First-principles data

According to DFT (PBEsol), Hf3Zn2CdGa6 (No. 12) has a polycrystalline P-wave velocity of 4.432 km/s, a transverse sound velocity vt of the polycrystalline aggregate of 2.525 km/s and a Debye temperature derived from elastic moduli of 328.1 K.
At the mBEEF level, La2IrGaSb (No. 123) shows a N(E) within ~0.2 eV of EF of 0.468 states/eV per atom.
At the DFT (r2SCAN) level, Ga2S2Te (I41md) (-0.75% biaxial strain in the (110) plane) shows an atomic volume of 25.8 Å3/atom.
At the r²SCAN+rVV10 level, Pt2AgAu5 (No. 139) (remark: doubtful: it includes the strain energy of another functional's geometry) shows a formation enthalpy of 0.00 eV/atom.
According to GFN1-xTB (tight binding), B3N2As (No. 155) (remark: doubtful: it relaxed to a cell whose proportions differ from the given one's by over 8%) has a hole effective mass mh* harmonically averaged over directions of 2.570 m₀, a Voigt–Reuss–Hill shear modulus of 40.52 GPa, a modulus of elasticity (Hill average) of 102.9 GPa, a single-crystal elastic constant C11 of 349.0 GPa and a single-crystal elastic constant C12 of 69.90 GPa.
According to DFT (LDA), Al3PAsSb (No. 8) has an atomic volume of 23.4 Å3/atom.
According to hybrid DFT (HSE06), CdAl2GeN4 (No. 121) has a calculated minimum vertical band gap of 3.423 eV.
According to DFT (r2SCAN), In5GaN2Bi4 (No. 5) (remark: doubtful) has a N(E) within ~0.4 eV of EF of 0.361 states/eV per atom.